Simulation summary

Compound  Space group  Case  Functional  Remark  Result
TiPt<sub>2</sub>SSe<sub>5</sub>  #156  -  GFN1-xTB (tight binding)  doubtful: it relaxed to a cell whose proportions differ from the given one's by over 8%  min. optical phonon freq. at Γ (imag. as negative) -54.21 1/cm
Ta<sub>3</sub>Ni  #223  -  MACE-MPA-0 (machine-learned potential)  -  min. optical phonon freq. at Γ (imag. as negative) 74.51 1/cm
Mg<sub>2</sub>HfZr<sub>7</sub>Zn<sub>2</sub>  #107  +3% strain applied along the [001] axis  GGA-PBEsol  -  min. optical phonon freq. at Γ (imag. as negative) 67.29 1/cm
Ta<sub>2</sub>NbW<sub>5</sub>  #115  -  HSE  -  min. optical phonon freq. at Γ (imag. as negative) 119.8 1/cm
molybdenum dinitride  #227  -  GGA-PBEsol  -  min. optical phonon freq. at Γ (imag. as negative) 70.04 1/cm
CuAu-ordered GaAlN<sub>2</sub>  #115  at p = 16 GPa  GGA-PBEsol  -  min. optical phonon freq. at Γ (imag. as negative) 252.6 1/cm; direction-averaged lattice contribution to the thermal conductivity at room temperature 194.7 W/mK; κ<sub>L</sub> perpendicular to c at room temperature 211.8 W/mK; lattice contribution to the c-axis thermal conductivity at room temperature 160.4 W/mK; orientation-averaged phonon thermal conductivity at room temperature for isotopically pure material 217.8 W/mK
zinc-blende magnesium selenide  #216  ε<sub>biax</sub> = +2.4% in the (001) plane  r²SCAN  -  min. optical phonon freq. at Γ (imag. as negative) 260.3 1/cm; direction-averaged lattice contribution to the thermal conductivity at room temperature 26.32 W/mK; κ<sub>L</sub> perpendicular to c at room temperature 26.66 W/mK; lattice contribution to the c-axis thermal conductivity at room temperature 25.63 W/mK; orientation-averaged phonon thermal conductivity at room temperature for isotopically pure material 29.20 W/mK
Sc<sub>4</sub>InN<sub>2</sub>S  #187  -  PET-MAD-S 1.6 (machine-learned potential)  -  min. optical phonon freq. at Γ (imag. as negative) 81.14 1/cm
AuAlS<sub>2</sub>  #15  -  PET-OMat-S (machine-learned potential)  -  min. optical phonon freq. at Γ (imag. as negative) 52.63 1/cm
Pd<sub>3</sub>Cu  #194  -  SOGGA  -  min. optical phonon freq. at Γ (imag. as negative) 81.08 1/cm
Ba<sub>2</sub>AgAsO<sub>6</sub>  #87  -  GGA-PBEsol  -  min. optical phonon freq. at Γ (imag. as negative) 109.7 1/cm
Sc<sub>2</sub>Zn<sub>3</sub>Al  #8  -  GGA-PBEsol  -  min. optical phonon freq. at Γ (imag. as negative) 47.38 1/cm; EPC constant λ 0.566; electron mean free path λ (300 K) 3.950 nm
cubic Laves phase NbCr<sub>2</sub>  -  -  SG4  -  min. optical phonon freq. at Γ (imag. as negative) 197.6 1/cm
ZrMoSe<sub>3</sub>Te  #156  sheared by +1.5% between the [1-100] and [0001] axes  r2SCAN+rVV10  -  min. optical phonon freq. at Γ (imag. as negative) 20.75 1/cm
BiP<sub>3</sub>O<sub>4</sub>F<sub>4</sub>  #1  -  rVV10  -  min. optical phonon freq. at Γ (imag. as negative) 50.39 1/cm
NbIrPb  #216  -  GGA-PBEsol  -  min. optical phonon freq. at Γ (imag. as negative) 158.2 1/cm; optical anisotropy Δn (n<sub>e</sub> − n<sub>o</sub>) 0.000